Simulation summary

According to SevenNet-0 (machine-learned potential), CoAg (No. 166) (+1.6% biaxial strain in the (0001) plane) has a volume of 14.9 Å³ per atom.
At the PET-OMat-S (machine-learned potential) level, FePbTeO6 (No. 149) (remark: doubtful: it relaxed to a cell whose proportions differ from the given one's by over 8%) shows a bulk modulus of 90 GPa.
At the B3LYP level, Ge7Si (No. 115) (-2.4% biaxial strain in the (001) plane) (remark: doubtful: the k-mesh, or the interpolation on it, may be too coarse) shows a calculated band gap of 1.32 eV.
According to PET-OMat-S (machine-learned potential), Rb4Te3Se (No. 6) has a formation energy of -0.85 eV per atom.
According to HSE06, LiSb3O4Br2 (Amm2) (+2% biaxial strain in the (100) plane) has a mean electron effective mass of 0.51 electron masses.
At the r2SCAN-L level, ReFeAl (No. 107) (on the lattice of MnFeAl) shows a density of states within about 0.2 eV of the Fermi level of 0.677 states/eV per atom and a mean Fermi velocity of 2.291 10⁵ m/s.
At the GFN1-xTB (tight binding) level, AgCuAuI2Br2 (No. 39) (remark: doubtful: it relaxed to a cell whose proportions differ from the given one's by over 8%) shows a calculated band gap of 0.00 eV.
At the HSE06 level, Rb2GeBr3Cl2I (No. 1) shows a median energy of the optical transitions of 6.795 eV.